compound; symmetry; functional; remark; hole effective mass (harmonic mean over directions) [m_0]
Ti3N4; R-3m, No. 166; mTASK; doubtful: the gap is so narrow that the bands may be inverted; 0.197
LuAl2N3; Imm2, No. 44; r²SCAN+rVV10; -; 1.571